Relaxed structures from a DFT study of monolayer SnSe2 on a polar monolayer of CuBiP2Se6; √3×√3 on 1×1 cells, rotated by 30°, the polar layer strained to fit

They can include metastable forms, forms that only their symmetry keeps from distorting, and reference structures, such as a clean host or a free molecule. Many lattices were held, and may come from another functional.

A free-standing sheet (1 Bi, 1 Cu, 2 P and 6 Se atoms), relaxed in rev-vdW-DF2:
10
Lattice="5.7576 -3.3242 0 5.7576 3.3242 0 0 0 18" pbc="T T F"
Se 5.44 -1.211 7.215
Se 1.989 -0.782 7.215
Se 4.086 1.993 7.215
P 0 0 7.774
Bi 7.677 0 8.678
P 0 0 10.055
Cu 3.838 0 10.294
Se 7.563 -2.182 10.781
Se 9.623 0.993 10.781
Se 5.844 1.189 10.781

A free-standing sheet (1 Bi, 1 Cu, 2 P, 12 Se and 3 Sn atoms), loosely relaxed in rev-vdW-DF2:
19
Lattice="5.7576 -3.3242 0 5.7576 3.3242 0 0 0 24" pbc="T T F"
Se 6.005 -1.333 6.739
Se 9.667 -0.782 6.739
Se 7.359 2.114 6.739
P 7.677 0 7.294
Bi 3.838 0 8.201
P 7.677 0 9.575
Cu 0 0 9.826
Se 7.765 -2.133 10.306
Se 5.785 0.99 10.306
Se 9.48 1.143 10.306
Se 3.84 -2.216 14.049
Se 1.918 1.106 14.049
Se 5.757 1.11 14.049
Sn 0 0 15.659
Sn 3.838 0 15.659
Sn 7.677 0 15.657
Se 5.758 -1.107 17.264
Se 9.595 -1.108 17.264
Se 7.677 2.215 17.264

A free-standing sheet (1 Bi, 1 Cu, 2 P, 12 Se and 3 Sn atoms), loosely relaxed in rev-vdW-DF2:
19
Lattice="5.7576 -3.3242 0 5.7576 3.3242 0 0 0 24" pbc="T T F"
Se 6.008 -1.336 7.071
Se 9.668 -0.777 7.071
Se 7.354 2.113 7.071
P 7.677 0 7.626
Bi 3.838 0 8.526
P 7.677 0 9.907
Cu 0 0 10.149
Se 7.763 -2.14 10.633
Se 5.781 0.995 10.633
Se 9.487 1.145 10.633
Se 1.914 -1.102 13.72
Se 5.754 -1.115 13.72
Se 3.846 2.217 13.72
Sn 3.843 -2.216 15.33
Sn 1.917 1.104 15.33
Sn 5.755 1.112 15.33
Se 0 0 16.944
Se 3.838 0 16.933
Se 7.677 0 16.922

A free-standing sheet (1 Bi, 1 Cu, 2 P, 12 Se and 3 Sn atoms), loosely relaxed in rev-vdW-DF2:
19
Lattice="5.7576 -3.3242 0 5.7576 3.3242 0 0 0 24" pbc="T T F"
Se 6.012 -1.341 7.056
Se 9.671 -0.771 7.056
Se 7.348 2.113 7.056
P 7.677 0 7.605
Bi 3.838 0 8.503
P 7.677 0 9.887
Cu 0 0 10.284
Se 7.792 -2.133 10.629
Se 5.772 0.966 10.629
Se 9.466 1.167 10.629
Se 0 0 13.713
Se 3.838 0 13.72
Se 7.677 0 13.728
Sn 1.921 -1.107 15.329
Sn 5.756 -1.107 15.329
Sn 3.838 2.214 15.329
Se 3.843 -2.217 16.933
Se 1.917 1.104 16.933
Se 5.756 1.112 16.933

A free-standing sheet (1 Bi, 1 Cu, 2 P, 12 Se and 3 Sn atoms), loosely relaxed in rev-vdW-DF2:
19
Lattice="5.7576 -3.3242 0 5.7576 3.3242 0 0 0 24" pbc="T T F"
Se 6.006 -1.336 7.046
Se 9.669 -0.779 7.046
Se 7.355 2.115 7.046
P 7.677 0 7.594
Bi 3.838 0 8.512
P 7.677 0 9.875
Cu 0 0 10.199
Se 7.778 -2.132 10.618
Se 5.78 0.978 10.618
Se 9.472 1.154 10.618
Se 0 0 13.728
Se 3.838 0 13.737
Se 7.677 0 13.747
Sn 3.837 -2.214 15.348
Sn 1.921 1.108 15.348
Sn 5.757 1.106 15.348
Se 1.917 -1.105 16.951
Se 5.756 -1.111 16.951
Se 3.842 2.216 16.951

A free-standing sheet (1 Bi, 1 Cu, 2 P, 12 Se and 3 Sn atoms), loosely relaxed in rev-vdW-DF2:
19
Lattice="5.7576 -3.3242 0 5.7576 3.3242 0 0 0 24" pbc="T T F"
Se 6.005 -1.333 6.738
Se 9.667 -0.781 6.738
Se 7.358 2.114 6.738
P 7.677 0 7.292
Bi 3.838 0 8.198
P 7.677 0 9.573
Cu 0 0 9.827
Se 7.766 -2.133 10.304
Se 5.785 0.99 10.304
Se 9.48 1.144 10.304
Se 3.839 -2.216 14.051
Se 1.919 1.107 14.051
Se 5.757 1.109 14.051
Sn 1.919 -1.107 15.66
Sn 5.757 -1.109 15.66
Sn 3.84 2.216 15.66
Se 0 0 17.268
Se 3.838 0 17.266
Se 7.677 0 17.263

A free-standing sheet (1 Bi, 1 Cu, 2 P, 12 Se and 3 Sn atoms), relaxed in r2SCAN+rVV10:
19
Lattice="5.7235 -3.3045 0 5.7235 3.3045 0 0 0 24" pbc="T T F"
Se 5.962 -1.276 7.056
Se 9.571 -0.807 7.056
Se 7.361 2.083 7.056
P 7.631 0 7.637
Bi 3.816 0 8.542
P 7.631 0 9.902
Cu 0 0 10.13
Se 7.694 -2.108 10.614
Se 5.774 1 10.614
Se 9.426 1.108 10.614
Se 1.9 -1.087 13.784
Se 5.715 -1.115 13.784
Se 3.832 2.202 13.784
Sn 0 0 15.382
Sn 3.816 0 15.368
Sn 7.631 0 15.352
Se 7.637 -2.193 16.947
Se 5.73 1.092 16.947
Se 9.527 1.101 16.947

A free-standing sheet (1 Bi, 1 Cu, 2 P, 12 Se and 3 Sn atoms), loosely relaxed in rev-vdW-DF2:
19
Lattice="5.7576 -3.3242 0 5.7576 3.3242 0 0 0 24" pbc="T T F"
Se 3.925 -2.136 6.717
Se 1.945 0.993 6.717
Se 5.645 1.143 6.717
Cu 7.677 0 7.206
P 3.838 0 7.44
Bi 0 0 8.821
P 3.838 0 9.723
Se 9.274 -1.212 10.283
Se 5.829 -0.778 10.283
Se 7.927 1.989 10.283
Se 5.759 -1.11 14.074
Se 9.597 -1.106 14.074
Se 7.674 2.216 14.074
Sn 7.675 -2.215 15.684
Sn 5.759 1.109 15.684
Sn 9.596 1.106 15.684
Se 0 0 17.292
Se 3.838 0 17.286
Se 7.677 0 17.291

A free-standing sheet (1 Bi, 1 Cu, 2 P, 12 Se and 3 Sn atoms), loosely relaxed in rev-vdW-DF2:
19
Lattice="5.7576 -3.3242 0 5.7576 3.3242 0 0 0 24" pbc="T T F"
Se 3.926 -2.139 7.043
Se 1.942 0.993 7.043
Se 5.647 1.145 7.043
Cu 7.677 0 7.535
P 3.838 0 7.759
Bi 0 0 9.157
P 3.838 0 10.039
Se 9.27 -1.209 10.613
Se 5.833 -0.775 10.613
Se 7.927 1.984 10.613
Se 0 0 13.726
Se 7.677 0 13.74
Se 3.838 0 13.756
Sn 1.916 -1.104 15.351
Sn 5.756 -1.113 15.351
Sn 3.843 2.217 15.351
Se 7.674 -2.214 16.952
Se 5.761 1.11 16.952
Se 9.596 1.104 16.952

A free-standing sheet (1 Bi, 1 Cu, 2 P, 12 Se and 3 Sn atoms), loosely relaxed in rev-vdW-DF2:
19
Lattice="5.7576 -3.3242 0 5.7576 3.3242 0 0 0 24" pbc="T T F"
Se 3.925 -2.136 6.738
Se 1.945 0.993 6.738
Se 5.645 1.143 6.738
Cu 7.677 0 7.227
P 3.838 0 7.461
Bi 0 0 8.843
P 3.838 0 9.743
Se 9.276 -1.212 10.306
Se 5.828 -0.779 10.306
Se 7.926 1.991 10.306
Se 5.758 -1.111 14.049
Se 9.598 -1.106 14.049
Se 7.674 2.217 14.049
Sn 0 0 15.663
Sn 3.838 0 15.658
Sn 7.677 0 15.659
Se 3.837 -2.215 17.265
Se 1.921 1.109 17.265
Se 5.757 1.106 17.265

A free-standing sheet (1 Bi, 1 Cu, 2 P, 12 Se and 3 Sn atoms), loosely relaxed in rev-vdW-DF2:
19
Lattice="5.7576 -3.3242 0 5.7576 3.3242 0 0 0 24" pbc="T T F"
Se 3.925 -2.138 7.042
Se 1.944 0.994 7.042
Se 5.646 1.144 7.042
Cu 7.677 0 7.537
P 3.838 0 7.76
Bi 0 0 9.152
P 3.838 0 10.041
Se 9.271 -1.209 10.612
Se 5.833 -0.776 10.612
Se 7.927 1.985 10.612
Se 0 0 13.726
Se 7.677 0 13.745
Se 3.838 0 13.756
Sn 3.842 -2.218 15.35
Sn 1.916 1.106 15.35
Sn 5.757 1.112 15.35
Se 5.76 -1.11 16.954
Se 9.596 -1.105 16.954
Se 7.674 2.215 16.954

A free-standing sheet (1 Bi, 1 Cu, 2 P, 12 Se and 3 Sn atoms), loosely relaxed in rev-vdW-DF2:
19
Lattice="5.7576 -3.3242 0 5.7576 3.3242 0 0 0 24" pbc="T T F"
Se 3.922 -2.136 7.043
Se 1.947 0.995 7.043
Se 5.646 1.141 7.043
Cu 7.677 0 7.541
P 3.838 0 7.764
Bi 0 0 9.145
P 3.838 0 10.049
Se 9.28 -1.204 10.612
Se 5.832 -0.786 10.612
Se 7.918 1.991 10.612
Se 7.667 -2.216 13.739
Se 5.763 1.117 13.739
Se 9.601 1.099 13.739
Sn 5.762 -1.111 15.348
Sn 9.596 -1.103 15.348
Sn 7.672 2.214 15.348
Se 3.838 0 16.938
Se 0 0 16.961
Se 7.677 0 16.953

A free-standing sheet (1 Bi, 1 Cu, 2 P, 12 Se and 3 Sn atoms), relaxed in r2SCAN+rVV10:
19
Lattice="5.7235 -3.3045 0 5.7235 3.3045 0 0 0 24" pbc="T T F"
Se 3.873 -2.105 7.04
Se 1.964 1.003 7.04
Se 5.61 1.102 7.04
Cu 7.631 0 7.559
P 3.816 0 7.751
Bi 0 0 9.107
P 3.816 0 10.017
Se 9.274 -1.216 10.601
Se 5.757 -0.814 10.601
Se 7.863 2.031 10.601
Se 7.617 -2.2 13.796
Se 5.733 1.112 13.796
Se 9.544 1.088 13.796
Sn 0 0 15.389
Sn 3.816 0 15.366
Sn 7.631 0 15.382
Se 1.917 -1.099 16.959
Se 5.717 -1.095 16.959
Se 3.813 2.194 16.959

A free-standing sheet (1 Bi, 1 Cu, 2 P, 12 Se and 3 Sn atoms), relaxed in rev-vdW-DF2:
19
Lattice="5.7576 -3.3242 0 5.7576 3.3242 0 0 0 24" pbc="T T F"
Se 6.005 -1.332 7.099
Se 9.667 -0.782 7.099
Se 7.359 2.114 7.099
P 7.677 0 7.654
Bi 3.838 0 8.567
P 7.677 0 9.937
Cu 0 0 10.164
Se 7.757 -2.139 10.666
Se 5.784 1 10.666
Se 9.489 1.139 10.666
Se 1.907 -1.086 13.687
Se 5.744 -1.13 13.687
Se 3.864 2.215 13.687
Sn 0 0 15.32
Sn 3.838 0 15.297
Sn 7.677 0 15.272
Se 7.686 -2.199 16.9
Se 5.768 1.091 16.9
Se 9.577 1.108 16.9

A free-standing sheet (1 Bi, 1 Cu, 2 P, 12 Se and 3 Sn atoms), relaxed in rev-vdW-DF2:
19
Lattice="5.7576 -3.3242 0 5.7576 3.3242 0 0 0 24" pbc="T T F"
Se 3.92 -2.135 7.083
Se 1.949 0.997 7.083
Se 5.646 1.138 7.083
Cu 7.677 0 7.587
P 3.838 0 7.805
Bi 0 0 9.186
P 3.838 0 10.09
Se 9.288 -1.205 10.661
Se 5.828 -0.793 10.661
Se 7.915 1.998 10.661
Se 7.652 -2.213 13.69
Se 5.772 1.128 13.69
Se 9.606 1.085 13.69
Sn 0 0 15.321
Sn 3.838 0 15.275
Sn 7.677 0 15.304
Se 1.937 -1.106 16.904
Se 5.747 -1.094 16.904
Se 3.832 2.2 16.904

A free-standing sheet (1 Bi, 1 Cu, 2 P, 12 Se and 3 Sn atoms), relaxed in optB86b-vdW:
19
Lattice="5.7464 -3.3177 0 5.7464 3.3177 0 0 0 24" pbc="T T F"
Se 5.993 -1.337 7.099
Se 9.654 -0.777 7.099
Se 7.339 2.114 7.099
P 7.662 0 7.651
Bi 3.831 0 8.567
P 7.662 0 9.933
Cu 0 0 10.132
Se 7.741 -2.138 10.661
Se 5.771 1.001 10.661
Se 9.474 1.137 10.661
Se 1.903 -1.085 13.684
Se 5.734 -1.127 13.684
Se 3.855 2.211 13.684
Sn 0 0 15.317
Sn 3.831 0 15.294
Sn 7.662 0 15.27
Se 7.671 -2.196 16.898
Se 5.756 1.09 16.898
Se 9.559 1.106 16.898

A free-standing sheet (1 Bi, 1 Cu, 2 P, 12 Se and 3 Sn atoms), relaxed in optB86b-vdW:
19
Lattice="5.7464 -3.3177 0 5.7464 3.3177 0 0 0 24" pbc="T T F"
Se 3.908 -2.133 7.084
Se 1.945 1 7.084
Se 5.64 1.133 7.084
Cu 7.662 0 7.627
P 3.831 0 7.806
Bi 0 0 9.178
P 3.831 0 10.089
Se 9.266 -1.198 10.655
Se 5.822 -0.791 10.655
Se 7.897 1.989 10.655
Se 7.638 -2.21 13.688
Se 5.76 1.126 13.688
Se 9.588 1.084 13.688
Sn 0 0 15.32
Sn 3.831 0 15.274
Sn 7.662 0 15.301
Se 1.932 -1.104 16.903
Se 5.736 -1.092 16.903
Se 3.824 2.196 16.903
